DFT results

- H3PO4-promoted aqueous-phase hydrolysis of the Si-O linkage in the SiF3-OSiF3 cluster representing SiO2, 3 further explicit waters, etchant at 1 mol/L, associative path: ωB97M-V/SMD//B3LYP-D4 (remark: this method missed its lab check) electronic energy change from the isolated reactants to the product complex -43.5 kJ mol⁻¹
- the aqueous cleavage of the Si-Ge bond of SiH2(OH)-GeH3 (a cluster model of SiGe) by water (helped by NH3), 3 further explicit waters, etchant at 1 mol/L, associative path: ωB97M-V/SMD//B3LYP-D4 (remark: this method missed its lab check) electronic energy change from the isolated reactants to the product complex -119.2 kJ mol⁻¹